DFT results

Within r2SCAN, CaMn2O5 in Pmmn (+1% uniaxial strain along [001]) is found to have a distance from oxygen to the furthest atom in its first coordination sphere of 1.920 Å and a mean ε_trans of -0.163 %.
Sr2WTiO6 (strontium tungsten titanium oxide) in C2/m (-2.4% uniaxial strain parallel to [100]) was studied in PBEsol, where its distance from oxygen to the furthest atom in its first coordination sphere equals 1.973 Å and its mean ε_trans equals 0.723 %.